Compound & Symmetry & Theory & Shear modulus [GPa] & Young's modulus [GPa] \\
\hline
LuAuSn & F-43m & r²SCAN+rVV10 & 51 & 132 \\
CaPd$_2$AuAs & P4/nmm & DFT (r2SCAN) & 36 & 96 \\